Computed values

r²SCAN+rVV10 predicts that the P42/nmc tetragonal polymorph of HfO₂ with 1.56% of the anion sites substituted by N and 1.56% by H (no external stress, supercell composition Hf₃₂O₆₂NH) has an ECN(Hf) of 6.7, a mean bond distance of Hf to its bonded neighbours of 2.140 angstrom, an ECN(O) of 3.3, a mean bond distance of O to its bonded neighbours of 2.141 angstrom, an ECN(N) of 3.8 and a mean bond distance of N to its bonded neighbours of 2.119 angstrom.
r²SCAN+rVV10 gives antipolar orthorhombic (Pbca) Hf0.5Zr0.5O2 with uncompensated vacancies on 1.56% of the O sites (clamped to the polar phase's (111) plane at +2% biaxial strain, in its own lowest orientation, one quasi-random Hf16Zr16O63 cell) an ECN(Hf) of 6.8, a mean bond distance of Hf to its bonded neighbours of 2.150 angstrom, an ECN(Zr) of 6.6, a mean bond distance of Zr to its bonded neighbours of 2.160 angstrom, an ECN(O) of 3.4 and a mean bond distance of O to its bonded neighbours of 2.154 angstrom.
r²SCAN+rVV10 gives non-polar orthorhombic (Pbcn) Hf0.5Zr0.5O2 with C on 3.12% of the anion sites and compensating vacancies on 3.12% of the O sites (fully relaxed, single Hf₁₆Zr₁₆C₂O₆₀ SQS) an ECN(Hf) of 5.6, a mean bond distance of Hf to its bonded neighbours of 2.086 angstrom, an ECN(Zr) of 5.7, a mean bond distance of Zr to its bonded neighbours of 2.098 angstrom, an ECN(O) of 2.9 and a mean bond distance of O to its bonded neighbours of 2.089 angstrom.